AuV2S4 [Imm2], (031) face, top layer S, then Au, S and V, from the bulk band edges by HSE06 -> VBM depth below vacuum 5.97 eV